Calculated properties

With DFT (PBEsol), we obtain for MgPbZr₂S₆ in Pmm2 (under biaxial strain of +0.5% in the (100) plane) a distance from zirconium to the furthest atom in its first coordination sphere of 2.708 Å and a strain along the (100) plane normal of -0.428 %. Calculations on ordered Hf₀.₅Zr₀.₅NbN₂ in Pmmm (under biaxial strain of +1.5% in the (100) plane) with DFT (PBE) yield a distance from zirconium to the furthest atom in its first coordination sphere of 2.281 Å and a strain along the (100) plane normal of -1.363 %.